Crystal  Symmetry  Case  Functional  Result
AsPdY  -  film, in (100) orientation,, ≈14-Å-thick layer with the outermost Y substituted by Tb, indices in the ordered crystal's lattice basis  PBEsol  mean distance to the nearest neighbour 2.655 Å; height between the outermost atoms 13.16 Å; distance from a replaced site to the nearest atom of the rest of the film 2.715 Å
Mg2GaIn3O8  R3m  -  BEEF-vdW  mean electron mass 0.23 electron masses
ZnCdGe2P2As2  C2  -  r2SCAN  shear modulus (Hill average) 41.36 GPa; Young's modulus (Hill average) 104.3 GPa; highest zone-centre vibration of the computed cell 364.1 cm⁻¹; Poisson's ratio (Hill average) 0.261; longitudinal speed of sound in a polycrystal 5.082 km/s; transverse speed of sound in a polycrystal 2.892 km/s
Ca2LiS6Y3  C2/m, #12  -  WC  energy of formation -2.3 eV per atom